## RhRu in P$\bar{6}$m2, no. 187, (11$\bar{2}$0) surface plane, 8.1-Å-thick slab
PET-MAD-S 1.6 (machine-learned potential) results
γ$_{surf}$: 3.04 J m-2

## ZnPbS$_{2}$ in Cm, no. 8, (010) surface plane, 5.7-Å-thick slab
DFT (PBEsol) results
remark: doubtful: the cells may differ in a second way, such as a distortion that only some of them made, so their differences needn't come from the stated change
γ$_{surf}$: 0.57 J m-2

## beta-germanium nitride in P6$_{3}$/m, no. 176, (0001) surface plane, 7.7-Å-thick slab
MACE-MPA-0 (machine-learned potential) results
γ$_{surf}$: 1.77 J m-2

## Ag$_{2}$GeS$_{3}$ in Cmc2$_{1}$, no. 36, (010) surface plane, 3.5-Å-thick slab
PET-MAD-S 1.6 (machine-learned potential) results
γ$_{surf}$: 0.26 J m-2

## monoclinic zirconia in P2$_{1}$/c, no. 14, (010) surface plane, 5.2-Å-thick slab
MACE-MPA-0 (machine-learned potential) results
γ$_{surf}$: 2.11 J m-2
expt.: ZrO2 (monoclinic, P21/c): mean surface energy = 1.9 J/m² (surface enthalpy, derived from experimental data)

## InTaS2Se2 in P21/c, (001) surface, 9.5 Å film
DFT (PBE) results
remark: doubtful: it includes the strain energy of another functional's geometry
γ$_{surf}$: -0.06 J m-2

## diniobium carbide (Nb$_{2}$C) in P$\bar{3}$m1, no. 164, (10$\bar{1}$0) surface plane, 21.7-Å-thick slab
DFT (PBE) results
γ$_{surf}$: 3.04 J m-2

## Re$_{2}$SiGe in P2$_{1}$, no. 4, (100) surface plane, 14.5-Å-thick slab
PET-OMAD-S (machine-learned potential) results
γ$_{surf}$: 2.12 J m-2

## thortveitite-type magnesium pyroarsenate in C2/m, no. 12, (110) surface plane, 15.3-Å-thick slab
DFT (PBE) results
remark: doubtful: it includes the strain energy of another functional's geometry
γ$_{surf}$: 0.42 J m-2

## α-CV$_{2}$, (010) surface plane, 5.7-Å-thick slab
DFT-LDA results
remark: doubtful: it includes the strain energy of another functional's geometry
γ$_{surf}$: 3.90 J m-2

## anatase hafnium oxide in I4$_{1}$/amd, no. 141, (110) surface plane, 4.2-Å-thick slab
CHGNet 0.3.0 (machine-learned potential) results
γ$_{surf}$: 1.66 J m-2

## PtZrGe$_{2}$ in Pmn2$_{1}$, no. 31, (100) surface plane, 4.1-Å-thick slab
PET-OMAD-S (machine-learned potential) results
γ$_{surf}$: 1.30 J m-2

## AgCoO2 in R-3m, (11-20) surface, 7.1 Å film
DFT (PBEsol) results
γ$_{surf}$: 1.54 J m-2

## ScInN2 in R-3m, (11-20) surface, 6.5 Å film
MACE-MPA-0+D3(BJ) (machine-learned potential) results
γ$_{surf}$: 2.15 J m-2

## GeSiO$_{4}$ in P2/c, no. 13, (001) surface plane, 9.3-Å-thick slab
MACE-MPA-0 (machine-learned potential) results
γ$_{surf}$: 1.30 J m-2

## SnSiO$_{4}$ in P$\bar{4}$2$_{1}$m, no. 113, (100) surface plane, 8.9-Å-thick slab
SevenNet-0 (machine-learned potential) results
γ$_{surf}$: 0.71 J m-2

## dinickel boride (Ni$_{2}$B) in I4/mcm, no. 140, (101) surface plane, 6.4-Å-thick slab
vdW-DF-cx results
remark: doubtful: it includes the strain energy of another functional's geometry
γ$_{surf}$: 2.80 J m-2

## Mo$_{2}$WTa$_{2}$ in Cm, no. 8, (010) surface plane, 9.1-Å-thick slab
EAM (force field) results
γ$_{surf}$: 2.20 J m-2

## Si$_{3}$C$_{2}$Ge in Imm2, no. 44, (100) surface plane, 9.7-Å-thick slab
PBE+D3(BJ) results
remark: doubtful: it includes the strain energy of another functional's geometry
γ$_{surf}$: 1.63 J m-2

## Ti$_{3}$CN$_{2}$ in P$\bar{3}$m1, no. 164, (10$\bar{1}$0) surface plane, 10.5-Å-thick slab
DFT-LDA results
remark: doubtful: it includes the strain energy of another functional's geometry
γ$_{surf}$: 3.49 J m-2

## HfTa2C3 in I4/mmm, (001) surface, 13.5 Å film
DFT (r2SCAN) results
γ$_{surf}$: 1.73 J m-2

## CoVB$_{2}$ in I$\bar{4}$m2, no. 119, (100) surface plane, 7.4-Å-thick slab
PET-OMat-S (machine-learned potential) results
γ$_{surf}$: 3.53 J m-2

## K2Pb2Si2O7 in P-3, (10-10) surface, 9.9 Å film
DFT (PBE) results
γ$_{surf}$: 0.41 J m-2

## cupric oxide (CuO) in P4$_{2}$/mmc, no. 131, (101) surface plane, 5.1-Å-thick slab
DFT (PBE) results
γ$_{surf}$: 0.45 J m-2

## B2 NiAl, (110) surface plane, 22.5-Å-thick slab
DFT (PBE) results
γ$_{surf}$: 1.56 J m-2

## CdBaPF in P4/nmm, no. 129, (100) surface plane, 8.7-Å-thick slab
MACE-MPA-0 (machine-learned potential) results
γ$_{surf}$: 0.60 J m-2

## LiMgAs in P4/nmm, (100) surface, 11.8 Å film
PBE+D3(BJ) results
remark: doubtful: it includes the strain energy of another functional's geometry
γ$_{surf}$: 1.12 J m-2

## TiZrSi$_{4}$ in Amm2, no. 38, (010) surface plane, 7.2-Å-thick slab
MACE-MPA-0 (machine-learned potential) results
γ$_{surf}$: 1.96 J m-2

## Al2CTe in R3m, (11-20) surface, 7.2 Å film
WC results
remark: doubtful: it includes the strain energy of another functional's geometry
γ$_{surf}$: 0.63 J m-2

## cubic zirconium nitride, (001) surface plane, 11.4-Å-thick slab
DFT (PBE) results
remark: doubtful: it includes the strain energy of another functional's geometry
γ$_{surf}$: 1.33 J m-2

## Hf$_{4}$C$_{3}$N in R$\bar{3}$m, no. 166, (11$\bar{2}$0) surface plane, 4.9-Å-thick slab
DFT (r2SCAN) results
remark: doubtful: it includes the strain energy of another functional's geometry
γ$_{surf}$: 3.88 J m-2

## GaAl$_{2}$B$_{3}$N$_{3}$P$_{3}$ in P31m, no. 157, (10$\bar{1}$0) surface plane, 14.3-Å-thick slab
CHGNet 0.3.0 (machine-learned potential) results
γ$_{surf}$: 0.52 J m-2